Task: estimate the r2SCAN meta-GGA result for ZrZnPbAl (Pmmm) (-2.4% biaxial strain parallel to (001), zero out-of-plane strain).
Answer: DOS near E$_F$ (about ±0.2 eV) 0.400 states/eV per atom, strain energy per atom 14.53 meV per atom and mean in-plane stress σ$_∥$ (positive = tensile) -5.210 GPa

Task: estimate the vdW-DF-C09 result for HfZr$_4$CN$_4$ (R3m) (+1% axial strain in the [1-100] direction).
Answer: DOS near E$_F$ (about ±0.2 eV) 0.311 states/eV per atom

Q: What does PBEsol+SOC give for PtNi$_3$Se$_6$ (R3)?
A: The DOS near E$_F$ (about ±0.2 eV) is 0.567 states/eV per atom.

Q: What does r2SCAN meta-GGA give for La3Cu (Cmcm)?
A: The DOS near E$_F$ (about ±0.2 eV) is 1.096 states/eV per atom.

Q: What does TASK give for WC-type niobium nitride (applied [0001]–[11-20] shear of +3%)?
A: The DOS near E$_F$ (about ±0.2 eV) is 0.077 states/eV per atom.

Task: estimate the PBEsol+D3 result for AgBr4 (C2/m) (remark: doubtful).
Answer: DOS near E$_F$ (about ±0.2 eV) 0.527 states/eV per atom

Task: estimate the HSE06 hybrid DFT result for Mn$_5$Pd (P-3m1) (remark: doubtful).
Answer: DOS near E$_F$ (about ±0.2 eV) 0.791 states/eV per atom

Q: What does PBEsol+D3(BJ) give for LaZn$_4$Ga$_2$ (Cmmm)?
A: The DOS near E$_F$ (about ±0.2 eV) is 0.332 states/eV per atom.

Q: What does DFT-LDA give for MoAu$_5$ (P-62m)?
A: The DOS near E$_F$ (about ±0.2 eV) is 0.596 states/eV per atom, the spin polarisation near the Fermi level is 16.71 % and the maximum local spin moment is 0.702 μB.

Q: What does DFT (PBEsol) give for NbIr (P2/m)?
A: The DOS near E$_F$ (about ±0.2 eV) is 0.991 states/eV per atom.

Q: What does DFT-LDA give for Co$_2$PtAl$_3$ (P4/mmm)?
A: The DOS near E$_F$ (about ±0.2 eV) is 0.354 states/eV per atom, the G$_{VRH}$ is 104.8 GPa, the Hill-averaged Young's modulus is 268.8 GPa, the second-order elastic constant C$_{11}$ is 374.8 GPa, the second-order elastic constant C$_{12}$ is 88.76 GPa and the second-order elastic constant C$_{13}$ is 167.1 GPa.

Task: estimate the PBEsol+SOC result for NbSbTe (P4/nmm).
Answer: DOS near E$_F$ (about ±0.2 eV) 1.056 states/eV per atom

Q: What does r2SCAN+SOC give for Ta$_2$Mo$_5$ (C2/m)?
A: The DOS near E$_F$ (about ±0.2 eV) is 0.466 states/eV per atom.

Task: estimate the r2SCAN+rVV10 result for ZrInAl$_2$ (P4/mmm).
Answer: DOS near E$_F$ (about ±0.2 eV) 0.487 states/eV per atom

Task: estimate the r2SCAN-L result for Ca$_2$MoO$_4$ (I4/mmm).
Answer: DOS near E$_F$ (about ±0.2 eV) 0.368 states/eV per atom

Task: estimate the DFT (PBEsol) result for Ca$_2$WInO$_6$ (Fm-3m) (remark: doubtful: the average over energy may be far from the value at the Fermi level itself, and can even change the other way).
Answer: DOS near E$_F$ (about ±0.2 eV) 0.703 states/eV per atom